Calculated properties

HSE06 run on orthorhombic Y2ZnS4 [Pnma, No. 62], (121) face, outermost layer a half-occupied layer of S, subsurface S, a half-occupied layer of S and S, from the bulk band edges finished: ionization energy = 7.04 eV
r²SCAN with HSE06 band edges run on Ba2HfO4 [I4/mmm], K on Ba's site finished: (0/-1) acceptor level above the valence band = 0.81 eV, (0/-1) acceptor level below the conduction band = 4.04 eV
r2SCAN run on monoclinic Cr5Se8 [C2/m, No. 12], (20-1) face, outermost layer Cr, subsurface 3 Se finished: work function φ = 4.16 eV
r²SCAN with HSE06 band edges run on AuAsO4 [C2/c], O vacancy, site 8f at 0.18 0.09 0.78 (remark: further charges may be stable) finished: zero-phonon line (ZPL) for hole capture at q = -1 = 3.12 eV, E_rel (h⁺ capture at q = -1) = 0.58 eV, mean phonon energy E_ph for capture of a hole by the -1 charge state = 61 meV, lower-bound estimate of the Huang–Rhys parameter S for hole trapping in charge state -1 = 9.6, classical barrier height E_b for nonradiative h⁺ capture at q = -1 = 2.76 eV, emission peak energy for radiative hole capture in charge state -1 = 2.53 eV
r2SCAN run on InO [I4/mmm] finished: formation energy = -1.55 eV per atom
r²SCAN+rVV10 with HSE06 band edges run on tetragonal Cd3ZnTe4 [I-42m, No. 121], cadmium-on-zinc antisite (Cd_Zn), at the chemical potential limit most favorable to the defect finished: midgap formation energy = 0.03 eV
r²SCAN+rVV10 run on tetragonal DyScSb [P4/nmm, No. 129], (001) face, outermost layer Dy, subsurface Sb finished: outward relaxation of surface Dy atoms relative to the slab center = -0.14 angstrom
r²SCAN+rVV10 with HSE06 band edges run on monoclinic LaSe2 [P2_1/c, No. 14], sulfur-on-selenium substitution (S_Se), Wyckoff position 4e (0.13, 0.74, 0.13), at the chemical potential limit most favorable to the defect finished: midgap formation energy = 0.06 eV
r2SCAN run on orthorhombic Y6MgIn5 [Cmmm, No. 65], (100) face, outermost layer Y6MgIn5, subsurface Y6MgIn5 finished: γ_surf = 0.99 J/m^2
HSE06 run on L-Mg2NF, vacant nitrogen site (Va_N) (remark: further charges may be stable) finished: (+3/+2) triple donor level above the valence band = 0.64 eV, (+3/+2) triple donor level below the conduction band = 2.96 eV, (+2/+1) double donor level above the valence band = 1.11 eV, (+2/+1) double donor level below the conduction band = 2.49 eV, (+1/0) donor level above the valence band = 3.56 eV, (+1/0) donor level below the conduction band = 0.04 eV
r²SCAN+rVV10 run on monoclinic ZrNbS4 [P2/m, No. 10] finished: nearest-neighbour Nb–S distance = 2.48 angstrom, nearest-neighbour Zr–S distance = 2.55 angstrom
r2SCAN run on Mo3S4 [R-3], dilute In solute (remark: it replaces S; with a chemical potential of -1.47 eV for the replaced atom) finished: solution energy relative to the elemental solute = 0.32 eV
r²SCAN+rVV10 run on monoclinic Cs2ZnAt4 [P2_1/m, No. 11] finished: nearest-neighbour Zn–At distance = 2.69 angstrom, nearest-neighbour Cs–At distance = 3.83 angstrom
r²SCAN with HSE06 band edges run on InGa3N4 [Cm], V on Ga's site, site 2a at 0.5 0 0.5, in equilibrium with the phases into which the crystal would decompose finished: midgap formation energy = 0.25 eV
r2SCAN run on monoclinic Zn3Mn3O8 [C2/m, No. 12], (001) face, outermost layer Zn, subsurface O finished: work function φ = 5.25 eV
HSE06 run on triclinic Ag2CdZn3Ga2S8 [P1, No. 1], (010) face, outermost layer CdZnS2, subsurface GaS, from the bulk band edges finished: electron affinity (EA) = 3.98 eV
HSE06 run on monoclinic Gd3ONSe2 [C2/m, No. 12], (100) face, outermost layer Se, subsurface Gd, from the bulk band edges finished: ionization energy = 6.90 eV
r2SCAN run on monoclinic NdCuS2 [P2_1/c, No. 14], small electron polaron (remark: no self-trapped carrier was found) finished: self-trapping energy E_ST = 0.00 eV
r2SCAN run on tetragonal La2NiAl4Ge2 [I4/mmm, No. 139], (101) face, outermost layer Al, subsurface Ge finished: azimuthally averaged tensile surface stress = 1.5 N/m
r2SCAN run on Zr2Si0.75Ni0.25 [I4/mcm, No. 140], substitutionally disordered alloy finished: formation energy = -0.66 eV per atom
r2SCAN run on rhombohedral Ho2Zn17 [R-3m, No. 166], (01-12) face, outermost layer 3 Zn, subsurface 3 Zn and 3 Zn finished: work function φ = 4.17 eV
r2SCAN run on monoclinic CaBiO2F [P2_1/m, No. 11], (10-1) face, outermost layer O, subsurface CaBi, from the bulk band edges finished: electron affinity (EA) = 2.17 eV
r²SCAN+rVV10 run on triclinic YPSe2S2 [P-1, No. 2] finished: formation energy relative to the convex hull = 5 meV/atom, cohesive energy of the solid = 4.35 eV per atom, density ρ = 3.80 g/cm^3
r²SCAN+rVV10 run on Li2TcI6 [R-3] finished: Tc-site μ_spin magnitude (incl. SOC) = 2.33 μB
r2SCAN run on trigonal SrGaGeH [P3m1, No. 156], (01-11) face, outermost layer Ga, subsurface Sr, from the bulk band edges finished: ionization energy = 3.96 eV
r²SCAN+U run on 2H-AgNiO2 [P6_3/mmc, No. 194] finished: nearest-neighbour Ni–O distance = 1.97 angstrom, nearest-neighbour Ag–O distance = 2.06 angstrom
r2SCAN run on CuAl0.643B0.357Se2 [I-42d, No. 122], substitutionally disordered alloy finished: average Al–Se nearest-neighbor distance = 2.39 angstrom, average B–Se nearest-neighbor distance = 2.12 angstrom
r2SCAN run on rhombohedral TaNbC2 [R-3m, No. 166], (10-11) face, outermost layer a half-occupied layer of Nb, subsurface C finished: γ_surf = 2.79 J/m^2
HSE06 run on TlI-type SnS, hydrogen at an interstitial site (H_i) (remark: By its imaginary polar vibration the perfect crystal would distort at 0 K, and these numbers are for the undistorted form) finished: (+1/0) donor level above the valence band = 0.56 eV, (+1/0) donor level below the conduction band = 0.00 eV
HSE06 run on monoclinic HgCdSe2 [Cm, No. 8], (11-3) face, outermost layer HgCdSe2, subsurface HgCdSe2, from the bulk band edges finished: electron affinity (EA) = 5.34 eV
r2SCAN run on orthorhombic SrNi2Si [Pmmn, No. 59], (011) face, outermost layer Sr, subsurface Ni finished: azimuthally averaged tensile surface stress = 1.4 N/m
HSE06 run on quartz (SiO2) [P3_221, No. 154], germanium-sulfur pair (Ge_Si–S_O) (remark: Ge_Si–S_O(+3) may not be converged; the host may rearrange around Ge_Si–S_O(+3)) finished: total magnetic moment in charge state +3 = 1 μB